Simulation summary

With DFT-PBEsol, we obtain for the (111) facet of L12 Fe3Pt (Pm-3m) (8.5 Å thick layer) a γ_surf of 2.25 J m⁻². With SevenNet-0 (machine-learned potential), we obtain for the (11-20) surface of rhombohedral LaOF (R-3m) (4.0 Å film) a γ_surf of 0.67 J m⁻². Calculations on the (11-20) facet of Ga2AlPAs2 (P3m1) (4.0 Å thick layer) with PBE+D3(BJ) (remark: doubtful: it includes the strain energy of another functional's geometry) yield a γ_surf of 0.76 J m⁻². Calculations on the (100) surface of HfO2 (P42/nmc) (3.6 Å film) with DFT-PBE (remark: doubtful: it includes the strain energy of another functional's geometry) yield a γ_surf of 0.83 J m⁻². With r2SCAN+SOC, we obtain for the (11-20) facet of ordered TaAs0.5P0.5 (P-6m2) (10.0 Å thick layer) (remark: doubtful: it includes the strain energy of another functional's geometry) a γ_surf of 2.44 J m⁻². Calculations on the (10-11) facet of Sb3In2 (P-3m1) (7.1 Å thick layer) with AM05 (remark: doubtful: it includes the strain energy of another functional's geometry) yield a γ_surf of 0.30 J m⁻². With DFT-PBEsol, we obtain for the (0001) facet of hexagonal close-packed La (6.0 Å thick layer) a γ_surf of 0.74 J m⁻². With DFT-PBE, we obtain for the (11-20) facet of ordered Cd0.5Zn0.5S (P3m1) (7.9 Å thick layer) (remark: doubtful: it includes the strain energy of another functional's geometry) a γ_surf of 0.28 J m⁻². With DFT-r2SCAN, we obtain for the (110) facet of NaCl-type CeS (10.1 Å thick layer) a γ_surf of 1.34 J m⁻². Calculations on the (110) facet of β-HgS (10.4 Å thick layer) with PW91 (remark: doubtful: it includes the strain energy of another functional's geometry) yield a γ_surf of 0.18 J m⁻². Calculations on the (110) facet of Ta2Nb3CN4 (I4/mmm) (4.4 Å thick layer) with PET-OMat-S (machine-learned potential) yield a γ_surf of 1.06 J m⁻². With DFT (LDA), we obtain for the (010) facet of InGaAl2Sb4 (Cm) (4.4 Å thick layer) (remark: doubtful: it includes the strain energy of another functional's geometry) a γ_surf of 0.53 J m⁻². Calculations on the (100) facet of Ag3Al (Pmmn) (9.2 Å thick layer) with PET-OMat-S (machine-learned potential) yield a γ_surf of 0.81 J m⁻². With revPBE, we obtain for the (10-10) facet of CoZn (P6/mmm) (11.3 Å thick layer) (remark: doubtful: it includes the strain energy of another functional's geometry) a γ_surf of 1.46 J m⁻². With WC, we obtain for the (100) facet of TiNbO4 (I-4m2) (7.9 Å thick layer) (remark: doubtful: it includes the strain energy of another functional's geometry) a γ_surf of 0.73 J m⁻². With DFT (LDA), we obtain for the (11-20) facet of ordered Al0.5In0.5N (R-3m) (7.6 Å thick layer) a γ_surf of 2.22 J m⁻². Calculations on the (0001) surface of Sc3Al (P63/mmc) (9.9 Å film) with r2SCAN+rVV10 (remark: doubtful: it includes the strain energy of another functional's geometry) yield a γ_surf of 1.49 J m⁻². With DFT-PBE, we obtain for the (010) facet of CoNiSi2 (Pmc2_1) (5.8 Å thick layer) a γ_surf of 2.92 J m⁻². Calculations on the (111) facet of L12 TiPt3 (Pm-3m) (13.5 Å thick layer) with r2SCAN+SOC (remark: doubtful: it includes the strain energy of another functional's geometry) yield a γ_surf of 1.86 J m⁻². With DFT-PBEsol, we obtain for the (111) surface of fluorite-type CoSi2 (Fm-3m) (15.5 Å film) (remark: doubtful: it includes the strain energy of another functional's geometry) a γ_surf of 1.67 J m⁻². Calculations on the (11-20) facet of In2GaPAs2 (P3m1) (6.3 Å thick layer) with SevenNet-0 (machine-learned potential) yield a γ_surf of 0.47 J m⁻². Calculations on the (110) facet of pyrite PdSe2 (9.0 Å thick layer) with DFT-PBE (remark: doubtful: it includes the strain energy of another functional's geometry) yield a γ_surf of 0.46 J m⁻². With DFT-PBE, we obtain for the (110) surface of MgCdS2 (P4/mmm) (8.0 Å film) (remark: doubtful: it includes the strain energy of another functional's geometry) a γ_surf of 0.29 J m⁻². Calculations on the (010) surface of MgCd3S4 (P21/m) (9.5 Å film) with PBEsol+D3 (remark: doubtful: it includes the strain energy of another functional's geometry) yield a γ_surf of 1.16 J m⁻².